Simulation summary

Ca4PdAg in P4/mcc, Ni substituting for Pd, 1 in 4 / r²SCAN+rVV10 / DOS within ~0.4 eV of E_F: 0.649 states/eV per atom
monoclinic Au2Ag8In in C2/m, no. 12, (001) facet, 12.5 Å film / DFT (PBEsol) / theoretical bandgap energy: 0.00 eV
rhombohedral TiZrCN in R3m, no. 160, neutral vacancy on the C sublattice (VC), 28-atom cell, from the pure elements / MACE-MPA-0 (machine-learned potential) / defect formation energy: 1.37 eV
cubic Cs2SiH6 in Fm-3m, no. 225, neutral vacancy on the Cs sublattice (VCs), 36-atom cell, from the pure elements / MACE-MPA-0 (machine-learned potential) / defect formation energy: 2.11 eV